Computed values

Calculations on ordered Ta0.5Nb0.5Ru [P4/mmm] with PBEsol yield a formation energy of -0.26 eV/atom. Calculations on Zr10SiAsSb6 [P-31m] with MACE-MPA-0 (machine-learned potential) yield a formation energy of -0.83 eV/atom.